We ran RPBE//r²SCAN+rVV10 on the etch step (*NH)Si(CH3)3 + HF(g) → *NH2 + SiF(CH3)3(g) (HF breaking the last Si-N back bond) on (101) surface of α-cristobalite SiO<sub>2</sub> with a single-silanol density of 4.9 nm⁻² (lateral cell size: 1.63 nm²) (remark: r2SCAN+rVV10 missed its lab check on barriers; a higher saddle may lie on the way; the saddle covers only a later part of the step; the saddle covers only part of the step) and found that its reverse barrier (from the adsorbed products) is 1.19 eV.
We ran rev-vdW-DF2//r²SCAN+rVV10 on the reaction O-H* + Ti(NMe2)4 → O-Ti(NMe2)3* + HNMe2 (first ligand exchange) on GaN(0001), with OH on three in four of the top Ga atoms and H<sub>2</sub>O on the rest (1.05 nm² simulation cell) (remark: r2SCAN+rVV10 missed its lab check on barriers; a higher saddle may lie on the way; other bonds change too; the polar slab has an unscreened field; the saddle covers only a later part of the step; the saddle covers only part of the step; the saddle may be that of another motion) and found that its reverse barrier (from the adsorbed products) is 0.39 eV.
We ran rev-vdW-DF2//r²SCAN+rVV10 on the etch step (*Ge)GeI3 + I(g) → *Ge• + GeI4(g) (I• breaking the last Ge-Ge back bond) on (111) surface of germanium with one H atop every top-layer Ge atom (in-plane supercell area: 1.25 nm2) (remark: r2SCAN+rVV10 missed its lab check on barriers; a barrierless path may exist; its electronic state is in doubt; other bonds change too; semilocal DFT tends to lower or remove radicals' barriers) and found that its reverse barrier (from the adsorbed products) is 0.81 eV.
When the ligand transfer O* + SiF4 → O-SiF3* + F*, which hands F to a top Mg atom (originally bonded to 5 O) on bare MgO(100) (1.41 nm² cell) is calculated with HSE06-D3(BJ)//r²SCAN+rVV10 (remark: not checked against measurements; a higher saddle may lie on the way; a lower path may exist; includes a rearrangement of the surface; the saddle covers only a later part of the step; the saddle covers only part of the step; the saddle may be that of another motion), the reverse barrier is 0.03 eV.
We ran HSE06-D3(BJ)//r²SCAN+rVV10 on the reaction N2H4(g) + H* → N2H3* + H2(g) (exchange with a surface group; the molecule's H atom bonds to the surface group's H atom, and the rest of the molecule stays on the surface) at a surface Al atom on otherwise bare AlN(10-10) surface (computational cell spanning 1.23 nm^2) (remark: not checked against measurements; a higher saddle may lie on the way; the barrier may be largely the molecule's release from another site; the saddle covers only a later part of the step; the saddle covers only part of the step; the saddle may be that of another motion) and found that its reverse barrier (from the adsorbed products) is 0.03 eV.
When a Si dangling bond (backed by three Si) near the interface of HfO2 on Si(001) (0.6 Å into the Si from interface 1, the upper (001) face of Si against HfO2, total charge 0, reaction: Si-F + H2O → Si-OH + HF) is calculated with RPBE (remark: one path at one site in one model; the bonds that change differ from those named; an end point may not be fully relaxed; the path dips below its end; not checked against measurements), the reverse barrier is 0.35 eV and the reaction energy (final less initial state) is 0.35 eV.